First-principles data

crystal	symmetry	functional	result
Cr2MnC	Cmcm	r2SCAN	⟨q_Bader⟩(Cr) 0.54 e; ⟨q_Bader⟩(Mn) 0.47 e; ⟨q_Bader⟩(C) -1.56 e
Ba3ZnIn3	C2/m	r2SCAN	⟨q_Bader⟩(Ba) 1.14 e; ⟨q_Bader⟩(Zn) -0.55 e; ⟨q_Bader⟩(In) -0.96 e
Ti3Mn2Al3	Immm	r2SCAN	⟨q_Bader⟩(Ti) 0.86 e; ⟨q_Bader⟩(Mn) -0.57 e; ⟨q_Bader⟩(Al) -0.48 e
AuBr2	P-1	r2SCAN+rVV10	⟨q_Bader⟩(Au) 0.41 e; ⟨q_Bader⟩(Br) -0.21 e